dissociation of AlI3* into AlI2* and I* on the Al-terminated Al3Ta(110) surface precovered with 17.2 Al atoms/nm², 1.4 nm² cell by r2SCAN+rVV10//rev-vdW-DF2 (remark: the same calculation in rev-vdW-DF2 missed its lab check on clean surfaces' barriers) → transition-state energy relative to the adsorbed reactant 0.01 eV, TS energy vs. gas-phase reactant -1.41 eV, change in transition-state energy from the clean surface, with both energies relative to the gas 0.98 eV
TaCl5/hydroxylated wz-ZnO(0001) with a bridging OH coverage of 5.6 nm⁻², coverage 0.92 per nm², intact by r2SCAN+rVV10 (remark: the slab has an unscreened polarization field; at best metastable, as a reacted form is lower in r2SCAN+rVV10; a bond of the surface opens) → net atoms-in-molecules (Bader) charge on the adsorbate -0.38 e, shift in the local vacuum level above the surface upon adsorption 2.32 eV
reaction cyclo[CCHCH2CHCHCHCHCH]* → cyclo[CCCH2CHCHCHCHCH]* + H* on Al/Cu-terminated θ-CuAl2(101) by rev-vdW-DF2 (remark: this method missed its lab check) → transition-state energy relative to the adsorbed reactant 1.13 eV
In-Zn-O in the amorphous phase (In:Zn at. ratio 1:3), Zn atom (bonded to 4 O at 1.90 to 2.21 Å), defect-free, quenched sample 5 by HSE06 on r2SCAN geometries (remark: such values missed their lab check; a learned potential made the glass) → ⁶⁷Zn NMR quadrupolar coupling parameter C_Q -30.2 MHz
MoN (Pnma), He bound to the N vacancy, He next to 4 Mo and 3 N by r2SCAN → lowest of the three local vibrational mode energies of He (host atoms fixed) 54 meV, second-lowest of the three local vibrational mode energies of He (host atoms fixed) 71 meV, highest vibrational mode energy ħω of He (host atoms fixed) 87 meV
Li and Zr co-doped wurtzite GaN (8.33% and 16.7% of cation sites, respectively), stress-free, one quasi-random Ga36Zr8Li4N48 cell by HSE06 (remark: not checked against measurements) → lattice parameter a 3.273 Å, c-axis length 5.185 Å
one Bi atom adsorbed on bare β-Mo2N-type tetragonal W2N(001) by RPBE (remark: the same calculation in r2SCAN+rVV10 missed its lab check on metal adatoms; the surface is metastable, as it has a lower form) → adsorption energy relative to the free atom (negative = bound) -3.765 eV
SiCl4 adsorbed on Ru/Si-terminated CsCl-type RuSi(110) precovered with 6.2 Cl per nm², 0.97 nm² cell by rev-vdW-DF2 (remark: this method missed its lab check on clean surfaces) → chemisorption or physisorption energy (negative if bound) -0.33 eV, ΔΔE_ads vs. clean surface (positive = weaker binding) 0.09 eV
α-Al2O3(0001) slab with a fluorinated surface holding 15.3 F per nm², ligand transfer F* + TiCl4 → Cl* + TiFCl3, which hands Cl to a top Al atom (originally bonded to 3 O and 3 F; already with 1 Cl in place of as many F), 1.37 nm² cell by ωB97M-V//r2SCAN+rVV10 (remark: not checked against measurements) → adsorption energy of the unreacted molecule (negative = exothermic) -0.40 eV, reaction energy with the surface in its lowest-energy configuration found, separated reactants to separated products 1.01 eV
gas-phase dissociative ionization e⁻ + PdCl2(tmeda) → PdCl(tmeda)⁺ + Cl + 2 e⁻, tmeda: tetramethylethylenediamine by B2GP-PLYP-D3(BJ)//ωB97X-D3(BJ) (remark: not checked against measurements) → thermochemical threshold at 0 K 9.64 eV
a bilayer of HfSSe (Se-Hf-S from the bottom) on HfS2 in AbC BaC stacking, sites lettered from the bottom, anions in capitals, strained to a common lattice by LDA (remark: not checked against measurements) → E_VBM − E_vac (top side) -5.737 eV, E_CBM w.r.t. the vacuum above the top surface -5.475 eV
In-Zn-O in the amorphous phase (In:Zn at. ratio 5:1), Zn atom (bonded to 4 O; 3.44 Å from the defect) at interstitial H (charge -1; as H on metal; nearest metals In at 1.9 Å, In at 2.0 Å, In at 2.9 Å, Zn at 3.1 Å and Zn at 3.4 Å) by HSE06 on r2SCAN geometries (remark: such values missed their lab check; a learned potential made the glass; usually not the lowest form at this charge) → ⁶⁷Zn NMR quadrupolar coupling parameter C_Q -22.0 MHz